hexagonal GeSb$_2$Te$_4$, temperature: 600, bands: hse06, doping: 20 / Boltzmann transport in two models of scattering (r²SCAN's bands fitted to HSE06's, with spin-orbit coupling) / two-signed Seebeck coefficient at 600 K -41 uV/K